Simulation summary

- amorphous In-Ga oxide (In:Ga = 1:1), O atom (neighbours Ga at 1.89 Å (which has 5 O), In at 2.13 Å (5 O), In at 2.14 Å (6 O)), defect-free, quenched sample 4, 1 eV broadening, energy scale calibrated to ZnO's measured peak: r2SCAN with a full core hole (remark: such values missed their lab check; a learned potential made the glass) oxygen K-edge photoabsorption onset (defined by σ reaching 0.25 Mb) 531.43 eV, centroid energy of the O K-edge absorption spectrum between 528 and 548 eV 538.46 eV, X-ray absorption peak energy Ep (O K edge, 1st of 3 peaks) 533.4 eV, E_peak (O K-edge XAS, 2nd of 3 peaks) 535.6 eV, photon energy at the 3rd of 3 O K-edge absorption maxima 541.6 eV
- amorphous indium gallium zinc oxide with an atomic ratio of In:Ga:Zn = 4:1:1, O atom (of a hydroxyl; neighbours Zn at 1.99 Å (which has 5 O), Ga at 2.07 Å (5 O), In at 2.24 Å (6 O); H at 1.025 Å; 1.03 Å from the defect) at interstitial H (charge +1; as a hydroxyl; nearest metals Zn at 2.3 Å, In at 2.6 Å, Ga at 2.7 Å, In at 2.7 Å and In at 2.9 Å), 1 eV broadening, energy scale calibrated to ZnO's measured peak: r2SCAN with half a core hole (remark: such values missed their lab check; a learned potential made the glass; includes a lasting rearrangement of the glass) oxygen K-edge photoabsorption onset (defined by σ reaching 0.25 Mb) 533.13 eV, centroid energy of the O K-edge absorption spectrum between 528 and 548 eV 540.50 eV, X-ray absorption peak energy Ep (O K edge, 1st of 3 peaks) 534.3 eV, E_peak (O K-edge XAS, 2nd of 3 peaks) 536.5 eV, photon energy at the 3rd of 3 O K-edge absorption maxima 542.0 eV
- amorphous InGaZnO4 of low density (5.53 g/cm³), O atom (neighbours Ga at 1.85 Å (which has 4 O), Zn at 2.04 Å (3 O), Zn at 2.05 Å (5 O), In at 2.14 Å (5 O)), defect-free, quenched sample 3, 1 eV broadening, energy scale calibrated to ZnO's measured peak: r2SCAN with half a core hole (remark: such values missed their lab check; a learned potential made the glass) oxygen K-edge photoabsorption onset (defined by σ reaching 0.25 Mb) 532.53 eV, centroid energy of the O K-edge absorption spectrum between 528 and 548 eV 539.02 eV, X-ray absorption peak energy Ep (O K edge, 1st of 2 peaks) 535.3 eV, E_peak (O K-edge XAS, 2nd of 2 peaks) 539.2 eV
- amorphous In-Ga-Zn oxide (In:Ga:Zn = 1:1:2), O atom (of a hydroxyl; neighbours Zn at 2.14 Å (which has 5 O), In at 2.18 Å (6 O), In at 2.37 Å (6 O); H at 0.967 Å; 0.97 Å from the defect) at interstitial H (charge +1; as a hydroxyl; nearest metals Zn at 2.5 Å, Zn at 2.6 Å, In at 2.7 Å, In at 2.8 Å and Ga at 2.9 Å), 1 eV broadening, energy scale calibrated to ZnO's measured peak: LAK with a full core hole on r2SCAN geometries (remark: such values missed their lab check; a learned potential made the glass; includes a lasting rearrangement of the glass) oxygen K-edge photoabsorption onset (defined by σ reaching 0.25 Mb) 533.03 eV, centroid energy of the O K-edge absorption spectrum between 528 and 548 eV 539.08 eV, X-ray absorption peak energy Ep (O K edge, 1st of 3 peaks) 534.9 eV, E_peak (O K-edge XAS, 2nd of 3 peaks) 538.9 eV, photon energy at the 3rd of 3 O K-edge absorption maxima 546.6 eV
- amorphous indium gallium zinc oxide with an atomic ratio of In:Ga:Zn = 5:1:6, O atom (of a hydroxyl; neighbours Ga at 2.05 Å (which has 5 O), Zn at 2.12 Å (5 O), In at 2.22 Å (5 O); H at 0.984 Å; 0.98 Å from the defect) at interstitial H (charge +1; as a hydroxyl; nearest metals Zn at 2.6 Å, Ga at 2.7 Å, Zn at 2.8 Å, Zn at 2.8 Å and In at 2.9 Å), 1 eV broadening, energy scale calibrated to ZnO's measured peak: r2SCAN with a full core hole (remark: such values missed their lab check; a learned potential made the glass) oxygen K-edge photoabsorption onset (defined by σ reaching 0.25 Mb) 533.66 eV, centroid energy of the O K-edge absorption spectrum between 528 and 548 eV 539.46 eV, X-ray absorption peak energy Ep (O K edge, 1st of 3 peaks) 536.5 eV, E_peak (O K-edge XAS, 2nd of 3 peaks) 538.3 eV, photon energy at the 3rd of 3 O K-edge absorption maxima 544.2 eV
- amorphous indium gallium zinc oxide with an atomic ratio of In:Ga:Zn = 1:1:4, O atom (neighbours Zn at 1.92 Å (which has 4 O), Zn at 1.95 Å (4 O), In at 2.15 Å (6 O); 2.3 Å from the defect) at an O vacancy (charge +2; the missing O was bonded to 2 In, 1 Ga and 1 Zn; nearest metals In at 1.9 Å, Zn at 2.0 Å, Ga at 2.4 Å, In at 2.6 Å and Zn at 3.2 Å), 1 eV broadening, energy scale calibrated to ZnO's measured peak: r2SCAN with a full core hole (remark: such values missed their lab check; a learned potential made the glass) oxygen K-edge photoabsorption onset (defined by σ reaching 0.25 Mb) 531.46 eV, centroid energy of the O K-edge absorption spectrum between 528 and 548 eV 538.34 eV, X-ray absorption peak energy Ep (O K edge, 1st of 2 peaks) 533.2 eV, E_peak (O K-edge XAS, 2nd of 2 peaks) 541.8 eV
- amorphous ternary oxide containing indium and zinc in a mole ratio of 1 to 1, O atom (neighbours Zn at 1.92 Å (which has 4 O), In at 2.18 Å (6 O), In at 2.23 Å (5 O), In at 2.38 Å (3 O); 3.76 Å from the defect) at an O vacancy (charge 0; the missing O was bonded to 2 In and 1 Zn; nearest metals In at 1.7 Å, Zn at 2.0 Å, In at 2.2 Å, In at 3.1 Å and Zn at 3.8 Å), 1 eV broadening, energy scale calibrated to ZnO's measured peak: LAK with a full core hole on r2SCAN geometries (remark: such values missed their lab check; a learned potential made the glass) oxygen K-edge photoabsorption onset (defined by σ reaching 0.25 Mb) 531.51 eV, centroid energy of the O K-edge absorption spectrum between 528 and 548 eV 538.11 eV, X-ray absorption peak energy Ep (O K edge, 1st of 4 peaks) 532.9 eV, E_peak (O K-edge XAS, 2nd of 4 peaks) 535.2 eV, photon energy at the 3rd of 4 O K-edge absorption maxima 537.6 eV, O K-edge NEXAFS peak position (4th of 4) 541.1 eV
- amorphous ternary oxide containing indium and zinc in a mole ratio of 1 to 3, O atom (neighbours Zn at 1.93 Å (which has 4 O), Zn at 1.98 Å (4 O), Zn at 2.05 Å (4 O), In at 2.22 Å (6 O); 2.14 Å from the defect) at an O vacancy (charge +2; the missing O was bonded to 3 In and 1 Zn; nearest metals Zn at 1.7 Å, In at 2.6 Å, In at 2.7 Å, In at 2.8 Å and Zn at 3.2 Å), 1 eV broadening, energy scale calibrated to ZnO's measured peak: r2SCAN with half a core hole (remark: such values missed their lab check; a learned potential made the glass; includes a lasting rearrangement of the glass) oxygen K-edge photoabsorption onset (defined by σ reaching 0.25 Mb) 531.40 eV, centroid energy of the O K-edge absorption spectrum between 528 and 548 eV 538.82 eV, X-ray absorption peak energy Ep (O K edge, 1st of 3 peaks) 533.9 eV, E_peak (O K-edge XAS, 2nd of 3 peaks) 536.6 eV, photon energy at the 3rd of 3 O K-edge absorption maxima 542.4 eV
- amorphous Ga2O3 (a-Ga2O3), O atom (neighbours Ga at 1.86 Å (which has 4 O), Ga at 1.88 Å (4 O), Ga at 1.94 Å (6 O)), defect-free, quenched sample 2, 1 eV broadening, energy scale calibrated to ZnO's measured peak: r2SCAN with a full core hole (remark: such values missed their lab check; a learned potential made the glass) oxygen K-edge photoabsorption onset (defined by σ reaching 0.25 Mb) 533.07 eV, centroid energy of the O K-edge absorption spectrum between 528 and 548 eV 538.88 eV, X-ray absorption peak energy Ep (O K edge, 1st of 4 peaks) 535.5 eV, E_peak (O K-edge XAS, 2nd of 4 peaks) 538.5 eV, photon energy at the 3rd of 4 O K-edge absorption maxima 545.3 eV, O K-edge NEXAFS peak position (4th of 4) 547.1 eV
- amorphous ternary oxide containing indium and gallium in a mole ratio of 3 to 1, O atom (neighbours Ga at 1.89 Å (which has 5 O), In at 2.16 Å (5 O), In at 2.22 Å (6 O), In at 2.25 Å (5 O); 3.89 Å from the defect) at an O vacancy (charge +2; the missing O was bonded to 1 In and 2 Ga; nearest metals Ga at 2.1 Å, In at 2.3 Å, Ga at 2.8 Å, In at 3.4 Å and Ga at 3.4 Å), 1 eV broadening, energy scale calibrated to ZnO's measured peak: LAK with a full core hole on r2SCAN geometries (remark: such values missed their lab check; a learned potential made the glass; includes a lasting rearrangement of the glass) oxygen K-edge photoabsorption onset (defined by σ reaching 0.25 Mb) 531.80 eV, centroid energy of the O K-edge absorption spectrum between 528 and 548 eV 538.53 eV, X-ray absorption peak energy Ep (O K edge, 1st of 3 peaks) 534.9 eV, E_peak (O K-edge XAS, 2nd of 3 peaks) 536.9 eV, photon energy at the 3rd of 3 O K-edge absorption maxima 538.8 eV
- amorphous indium gallium zinc oxide with an atomic ratio of In:Ga:Zn = 1:3:2, O atom (neighbours Ga at 1.86 Å (which has 4 O), Ga at 1.88 Å (4 O), Zn at 1.95 Å (4 O); 2.39 Å from the defect) at an O vacancy (charge 0; the missing O was bonded to 2 In, 1 Ga and 1 Zn; nearest metals In at 1.8 Å, In at 1.9 Å, Ga at 2.2 Å, Zn at 2.5 Å and Ga at 3.6 Å), 1 eV broadening, energy scale calibrated to ZnO's measured peak: r2SCAN with a full core hole (remark: such values missed their lab check; a learned potential made the glass) oxygen K-edge photoabsorption onset (defined by σ reaching 0.25 Mb) 532.61 eV, centroid energy of the O K-edge absorption spectrum between 528 and 548 eV 538.93 eV, X-ray absorption peak energy Ep (O K edge, 1st of 3 peaks) 534.2 eV, E_peak (O K-edge XAS, 2nd of 3 peaks) 540.1 eV, photon energy at the 3rd of 3 O K-edge absorption maxima 542.4 eV
- amorphous indium gallium zinc oxide with an atomic ratio of In:Ga:Zn = 5:1:3, O atom (neighbours Zn at 1.96 Å (which has 4 O), Zn at 2.02 Å (5 O), In at 2.13 Å (6 O), In at 2.16 Å (6 O)), defect-free, quenched sample 2, 1 eV broadening, energy scale calibrated to ZnO's measured peak: r2SCAN with half a core hole (remark: such values missed their lab check; a learned potential made the glass) oxygen K-edge photoabsorption onset (defined by σ reaching 0.25 Mb) 531.80 eV, centroid energy of the O K-edge absorption spectrum between 528 and 548 eV 538.74 eV, energy of the absorption maximum in the single-peaked O K-edge spectrum 537.6 eV